Computed values

Q: What does HSE06+D3(BJ) give for HfPtSSe3 in Pm (remark: doubtful)?
A: The electron effective mass m* is 0.38 mₑ.

Q: What does optB88-vdW give for LuBr2Cl in P1 (remark: doubtful)?
A: The electron effective mass m* is 1.64 mₑ.

Task: estimate the r2SCAN meta-GGA result for Sc4YAl3N8 in R3m.
Answer: electron effective mass m* 0.36 mₑ

Q: What does optPBE-vdW give for SiSbSe3 in R-3?
A: The electron effective mass m* is 0.15 mₑ.

Task: estimate the r2SCAN meta-GGA result for LuGa3SiGe3O14 in C2/m.
Answer: electron effective mass m* 0.28 mₑ

Task: estimate the r2SCAN meta-GGA result for ZnAl2SnP4 in I-42m.
Answer: electron effective mass m* 0.39 mₑ

Task: estimate the mBEEF result for CsRbLiInH6 in P3m1 (remark: doubtful: the cell isn't fully relaxed).
Answer: electron effective mass m* 0.47 mₑ

Q: What does r2SCAN meta-GGA give for Ca2ScTaO6 in Fm-3m?
A: The electron effective mass m* is 0.56 mₑ.

Q: What does WC give for MgHfIrIn in F-43m?
A: The electron effective mass m* is 1.04 mₑ.

Q: What does DFT-LDA give for Ba4As5P7 in P1?
A: The electron effective mass m* is 0.62 mₑ.

Q: What does r2SCAN meta-GGA give for Sc2In2YN5 in R-3m?
A: The electron effective mass m* is 0.40 mₑ.

Task: estimate the r2SCAN meta-GGA result for Cs2LiSb in F-43m.
Answer: electron effective mass m* 0.19 mₑ

Q: What does r2SCAN meta-GGA give for TiSnTe4 in I-4 (remark: doubtful: the gap is so narrow that the bands may be inverted)?
A: The electron effective mass m* is 0.51 mₑ.

Q: What does r2SCAN+D3(BJ) give for Li2HOCl in P4mm?
A: The electron effective mass m* is 0.51 mₑ.

Q: What does DFT (PBEsol) give for K4Au4Se3S in Pm?
A: The electron effective mass m* is 0.42 mₑ.

Task: estimate the AM05 result for Rb3ClI2 in P-3m1.
Answer: electron effective mass m* 0.37 mₑ

Q: What does r2SCAN meta-GGA give for KAlS2 in P-4m2?
A: The electron effective mass m* is 0.35 mₑ.

Q: What does r2SCAN meta-GGA give for CsBeBr3 in C2/m?
A: The electron effective mass m* is 0.35 mₑ.

Q: What does rVV10 give for BClBrI in P2_1/m?
A: The electron effective mass m* is 1.77 mₑ.

Q: What does DFT (PBEsol) give for B5Bi2As2Sb in R3m?
A: The electron effective mass m* is 0.31 mₑ.

Q: What does r2SCAN meta-GGA give for Ca2AsP7 in P1?
A: The electron effective mass m* is 0.69 mₑ.

Q: What does DFT (PBEsol) give for Sr2ZnPbS4 in P2/m?
A: The electron effective mass m* is 0.28 mₑ.

Q: What does SCAN give for ZrRhBi in F-43m?
A: The electron effective mass m* is 1.57 mₑ.

Task: estimate the DFT (PBEsol) result for GaNbO4 in P2/c.
Answer: electron effective mass m* 1.05 mₑ